1. (101) tetragonal LaB2C2 surface (space group P4/mbm, #127), half a plane of La termination above BC: DFT-r2SCAN specific surface energy 1.70 J/m²